First-principles data

According to DFT-r2SCAN, La_Ti in TiSi in Pnma has a QTAIM atomic charge q(La) of 0.97 e, a magnetic moment on the La atom of 0 μB, a relaxation volume ΔV_rel of 21.7 Å³, a shortest La-Si interatomic distance of 2.73 Å and a shortest La-Ti interatomic distance of 3.22 Å.
At the TASK level, O-deficient site (V_O) with 2 F added, close to the a-Al2O3/a-InGaZn4O7 interface (distance from interface 1 into the amorphous Al2O3: 1.9 Å) (remark: one site in one model; one charge is only metastable; the glass itself may hold the carrier; involves a charge at which the stack's own anions bond to each other; the same calculation in HSE06 missed its lab check) shows an E(+2/+1) − EV, with EV of amorphous InGaZn4O7 of -0.80 eV.
At the PBEsol ΔSCF on r²SCAN+rVV10 geometries level, a C atom (bonded to 2 H, N and C; C-N 1.49 Å, C-C 1.52 Å) of intact adsorbed SiH2(NEt2)2 on bare β-Si3N4(0001) (coverage 0.67 per nm²) (remark: its lab check passed, but had no case like this; the surface is metastable, as it has a lower form; partly dissociated, with a bond stretched by over 18%; at best metastable, as a reacted form is lower) shows an EB(C 1s) (adsorbate-free surface E_vac = 0, calibrated to one experimental line) of 290.80 eV.
At the ωB97M-V/C-PCM//B3LYP-D4 level, Ge cluster model Ge(GeH3)(OH)F-GeH3 undergoing Ge-Ge oxidation by HO2⁻ in water (stepwise oxidation mechanism, 3 additional explicit waters, etchant concentration 1 mol/L) (remark: this method missed its lab check; the change with temperature is unreliable; probably too high, as this functional overestimates saddles with a long O-O bond; ωB97M-V's barriers for Ge and SiGe are far above those from measured etch rates) shows a log₁₀(k_TST/s⁻¹) per bond (80 °C, [etchant] = 1 M) of 0.9.
According to HSE06 (partly with r²SCAN force constants) + T-matrix and Boltzmann transport, Pt_Ga in ZnInGaO4 in R3m (ordered host, 1×10²⁰ defects per cm³ in charge state 0, spin 2S = 1) (remark: the same calculation in r2SCAN missed its lab check; leaves out scattering by the defect's spin or reorientation; the real, disordered material conducts heat much less well) has a mean defect scattering rate of 0.5 THz phonons of 0.058 ns⁻¹, a mean defect scattering rate of 1 THz phonons of 1.3 ns⁻¹, a mean defect scattering rate of 1.5 THz phonons of 16 ns⁻¹, a mean defect scattering rate of 2 THz phonons of 130 ns⁻¹, a mean defect scattering rate of 3 THz phonons of 56 ns⁻¹ and a mean defect scattering rate of 4 THz phonons of 72 ns⁻¹.
At the ωB97M-V/SMD//B3LYP-D4 level, the second transition state in the aqueous cleavage of the Si-N bond of Si(NH2)3-NH2 (a cluster model of silicon nitride) by H3PO4 (4 further explicit waters, etchant at 1 mol/L, associative path; at this point: 3 H transfers) shows a WBI of the Si–N bond to the leaving group of 0.83, an intrinsic atomic orbital (IAO) charge on the Si center of 1.73 e and a leaving-nitrogen IAO charge of -1.04 e.
At the DFT-r2SCAN level, an O atom (bonded to 1 Ga and 3 Zn; 3.67 Å from the defect) at interstitial H (charge -1; as a hydroxyl; nearest metals Zn at 2.4 Å, Zn at 2.5 Å, Zn at 2.6 Å, Zn at 2.6 Å and Ga at 3.2 Å) in amorphous Ga-Zn-O with Ga:Zn = 1:2 (remark: such values missed their lab check; a learned potential made the glass; metals trap two of the electrons, and in HSE06 such forms are almost never as stable as charge +1; includes a lasting rearrangement of the glass) shows a ¹⁷O quadrupole coupling C_Q (eQV_zz/h) of 2.36 MHz and a η (EFG) of 0.80.
According to optB88-vdW//rev-vdW-DF2, an adlayer of atomic F on Al-terminated D023-ZrAl3(110) (1.47 nm² cell) (remark: not checked against measurements) has a ΔEf per adsorbate at 0.7 nm^-2 vs. F2(g), mean of -4.66 eV and a ΔEf per adsorbate at 2.0 nm^-2 vs. F2(g), mean of -4.67 eV.